* KGdThTe6 (Amm2): r2SCAN+rVV10 net magnetic moment 0.00 μB/atom